Calculations on substitutional Ti on Si sites at the (113) twin boundary of C54-TiSi2 (one antisite atom per 0.72 nm², with a the shortest axis and c the longest) with RPBE (remark: not checked against measurements) yield a segregation energy at the most stable site, relative to a substitutional site in bulk TiSi2 (negative = favorable segregation) of -1.69 eV.